r2SCAN+rVV10 run on amorphous Si3N4 with 4.3 NH2 and 4.3 NH per nm², (ethylcyclopentadienyl)(pyrrolyl)ruthenium adsorbed on a full inhibitor layer of acetic acid (bound by AcOH + NH2* → C2H3O2* + NH3; 4.3 per nm²), 1.16 nm² cell (remark: one patch of a glass that a learned potential made; the slab has a lower form) finished: minimum N(molecule)–H(surface) distance = 2.37 Å, h(Ru) of the precursor above the uppermost heavy atom of the unperturbed layer = 1.3 Å, sum of the Bader net atomic charges over the adsorbed molecule = 0.02 e